{"formula": "orthorhombic rhodium silicide", "sg": "Pnma", "case": "Cl interstitial migration, stable site: Cl on an Si site with the Si kicked out, topmost saddle for [010] hopping, Cl surrounded by 3 Si and 2 Rh, host Si pushed off-site", "xc": "r²SCAN", "shortest Cl-Si distance [Å]": 2.15, "shortest Cl-Rh distance [Å]": 2.29, "distance of Cl from the nearest ideal Si site (a vacated one) [Å]": 1.36, "length of Cl's hop [Å]": 2.25}